HSE06-D3(BJ) on r2SCAN+rVV10 geometries predicts that a bilayer of GaSe-type Ga2SSe (Se-Ga-Ga-S from the bottom) on PtSe2 in AbC CaaC stacking (sites lettered from the bottom, anions in capitals, strained to a common lattice) (remark: not checked against measurements) has a ΔV (top vacuum − bottom vacuum) of -162.1 mV.